Computed values

Formula & Space group & Functional & Calculated band gap [eV] \\
\hline
LuSbO$_2$ & C2/m & DFT (PBEsol) & 0.0 \\